Computed values

## melt-quenched amorphous InGaZnO4 (quench rate 270 K/ps), In atom (bonded to 6 O; 3.65 Å from the defect) at interstitial H (charge +1; as a hydroxyl; nearest metals Zn at 2.6 Å, Zn at 2.6 Å, Zn at 2.7 Å, In at 2.9 Å and Ga at 3.1 Å)
DFT-r2SCAN results
remark: not checked against measurements; a learned potential made the glass; without the cell's charged background, about 0.2 eV higher per unit of positive charge; with the core hole its sign may differ
initial-state ΔBE(In 1s) vs. the In mean in the defect-free film: 0.08 eV
initial-state In 1s core-level binding energy shift relative to the same atom in the defect-free structure: -0.05 eV